Computed values

| Crystal | Space group | Case | Method | Result |
|---|---|---|---|---|
| Mo<sub>2</sub>SSe<sub>3</sub> | P-6m2 | under biaxial strain of -1% in the (0001) plane | SCAN | mean electron effective mass 0.61 m_e |
| NaLiCl2 | R-3m | - | DFT (PBE) | formation energy -1.82 eV/atom |
| TaPd<sub>3</sub> | Pm-3m | - | PET-OMat-S (machine-learned potential) | longitudinal speed of sound in a polycrystal 4.349 km/s; transverse speed of sound in a polycrystal 1.717 km/s; elastic Debye temperature 231.4 K |
| TiSn<sub>3</sub>S<sub>7</sub>Te | R3m | under biaxial strain of +0.75% in the (0001) plane | DFT (PBE) | lattice constant a 7.742 Å; lattice constant c 17.41 Å; density 4.168 g/cm³; mean distance to the nearest neighbour 2.555 Å; shortest distance from Te to its first shell of neighbours 2.928 Å; longest distance from Te to its first shell of neighbours 2.928 Å |
| YW6P4Cl4 | P-1 | -2.4% uniaxial strain along [010] | DFT (PBE) | lattice constant a 6.579 Å; lattice constant b 6.408 Å; lattice constant c 6.607 Å; density 8.719 g/cm³; mean distance to the nearest neighbour 2.476 Å; shortest distance from W to its first shell of neighbours 2.430 Å |
| CsSr<sub>2</sub>AsI<sub>2</sub> | P-6m2 | - | DFT (PBEsol) | mean electron effective mass 0.26 m_e |
| HgGa2S4 | I-4 | on the lattice of HgGa2Se4 | DFT (PBE) | elastic constant C33 43.28 GPa; elastic constant C44 24.62 GPa; Poisson's ratio (Hill average) 0.171; longitudinal speed of sound in a polycrystal 3.410 km/s; transverse speed of sound in a polycrystal 2.148 km/s; elastic Debye temperature 234.2 K |
| KLaZr2O6 | Pmma | - | DFT (PBE) | lattice constant a 5.840 Å; lattice constant b 8.337 Å; lattice constant c 5.839 Å; density 5.332 g/cm³; mean distance to the nearest neighbour 2.190 Å; shortest distance from Zr to another atom 2.066 Å |